Q: What does RPBE on r2SCAN geometries give for Sc on Cu's site in CuAl2 (I4/mcm) (remark: not checked against measurements)?
A: The solution energy of Sc relative to bulk Sc and bulk Cu is 1.33 eV.

Q: What does PBEsol on r2SCAN geometries give for interstitial Pt in amorphous MoN (starting positions at the largest voids, after relaxation, mean over sites) (remark: not checked against measurements; a learned potential made the glass; an estimate, as the glass settled further at some sites)?
A: The formation energy in the Pt-rich limit (bulk Pt reference) is 0.52 eV.

Q: What does optB86b-vdW on r2SCAN geometries give for Ge_Ni in orthorhombic Ni2 Si1 (Pnma) (most favorable crystallographically distinct site) (remark: not checked against measurements)?
A: The solution energy of Ge relative to bulk Ge and bulk Ni is 2.50 eV.

Q: What does DD-PBE0 on r2SCAN geometries give for interstitial Ag in amorphous Al3O3N (in charge state +2, EF = (E_VBM + E_CBM)/2, averaged over the most favourable site per cell) (remark: not checked against measurements; a learned potential made the glass; charge or spin leaves the guest in some cells)?
A: The solution energy relative to a free silver atom is 0.42 eV.

Q: What does r²SCAN give for In_i in tetragonal C1 N1 Ti2 (I41/amd) (ordered phase of the alloy) (remark: not checked against measurements; it pushes an atom of N off its site)?
A: The In defect formation energy (reference: elemental bulk In) is 12.84 eV.

Task: estimate the optB86b-vdW on r2SCAN geometries result for Ga_i in orthorhombic Mo1 N1 (Pnma) (remark: not checked against measurements; the perfect host can distort, which makes this less sure; it pushes an atom of N off its site).
Answer: Ga defect formation energy (reference: elemental bulk Ga) 7.24 eV

Task: estimate the rev-vdW-DF2 on r2SCAN+rVV10 geometries result for one H2O molecule in vitreous In2O3 (at the minimum-energy site of one simulation cell, centre 2.22 Å from the closest atom of the guest-free glass, closest contact H···O = 1.37 Å) (remark: not checked against measurements; a learned potential made the glass; for the intact gas, which may also react with the glass).
Answer: ΔE_sol (free gas → dissolved state, negative if exothermic) -0.80 eV

Task: estimate the DD-PBE0 on r2SCAN geometries result for interstitial Ta in amorphous Si2N2O (in charge state +1, EF = (E_VBM + E_CBM)/2, averaged over the most favourable site per cell) (remark: not checked against measurements; a learned potential made the glass; the guest binds to a flaw of the glass in some cells; the glass settled further in some cells).
Answer: solution energy relative to a free tantalum atom -5.80 eV

Q: What does PBEsol on r2SCAN geometries give for Pt_Si in hexagonal Pd2 Si1 (P-62m) (lowest of the nonequivalent sites, elemental-reference or zero-vacancy-energy bounds for the rich limits, equilibrium with other compounds disregarded) (remark: not checked against measurements)?
A: The solution energy of Pt under Pd-rich conditions, relative to bulk Pt is 0.24 eV and the solution energy of Pt under Si-rich conditions, relative to bulk Pt is 2.53 eV.

Q: What does optB86b-vdW on r2SCAN geometries give for Os_Ti in orthorhombic Si2 Ti1 (Fddd) (chemical-potential range limited by precipitation of the pure elements or by vacancies forming spontaneously, without other compounds as competing phases) (remark: not checked against measurements)?
A: The solution energy of Os under Ti-rich conditions, relative to bulk Os is 0.83 eV and the solution energy of Os under Si-rich conditions, relative to bulk Os is -0.83 eV.

Q: What does r²SCAN give for an extra Ni atom in amorphous MgAl2O4 (charge 0, mean over cells' lowest sites) (remark: not checked against measurements; a learned potential made the glass)?
A: The formation energy in the Ni-rich limit (bulk Ni reference) is 2.45 eV and the solution energy relative to a free nickel atom is -2.14 eV.

Task: estimate the RPBE on r2SCAN geometries result for W_Si in orthorhombic Ir1 Si1 (Pnma) (remark: not checked against measurements).
Answer: solution energy of W relative to bulk W and bulk Si 2.28 eV